According to HISS, an Al dangling bond (backed by three N) with added OH near the interface of Si3N4 on the polar faces of Al0.25Ga0.75N (in Al₀.₂₅Ga₀.₇₅N, 0.7 Å from the metal-polar Al₀.₂₅Ga₀.₇₅N(0001)/Si₃N₄ interface (no. 1)) (remark: one site in one model; the site was built around H, so may be tight; a lower structure may be missing; its depth differs with its charge; not checked against measurements) has a passivation reaction energy (negative if exothermic) exchanging atoms with O2 molecules and H2 molecules (Fermi level at mid-gap of Al0.25Ga0.75N) of -3.97 eV and a passivation reaction energy (negative if exothermic) from H2O, releasing 1/2 H2 (Fermi level at mid-gap of Al0.25Ga0.75N) of -1.21 eV. According to r2SCAN meta-GGA, near-interface Ge dangling bond (Ge_3 back-bonds) with added OH, GeO₂ on Ge(001) (0.8 Å from interface 1 on the Ge side) (remark: one site in one model; the site was built around H, so may be tight; a lower structure may be missing; not checked against measurements) has a passivation reaction energy (negative if exothermic) exchanging atoms with O2 molecules and H2 molecules (Fermi level at mid-gap of Ge) of -2.81 eV and a passivation reaction energy (negative if exothermic) from H2O, releasing 1/2 H2 (Fermi level at mid-gap of Ge) of -0.32 eV. According to r2SCAN meta-GGA, a Si dangling bond (backed by two Si and one Ge) with added OH near the interface of SiO2 on Si0.5Ge0.5(001) strained to Si (in the Si₀.₅Ge₀.₅, 0.8 Å away from interface 2) (remark: one site in one model; the site was built around H, so may be tight; a lower structure may be missing; its depth differs with its charge; not checked against measurements) has a passivation reaction energy (negative if exothermic) exchanging atoms with O2 molecules and H2 molecules (Fermi level at mid-gap of Si0.5Ge0.5) of -4.10 eV and a passivation reaction energy (negative if exothermic) from H2O, releasing 1/2 H2 (Fermi level at mid-gap of Si0.5Ge0.5) of -1.61 eV.